{"formula": "O(ads) on bare Re(0001), atomic adsorption", "case": "coverage 0.95 per nm²", "xc": "rev-vdW-DF2", "shortest bond from adsorbate O to surface Re [angstrom]": 2.02}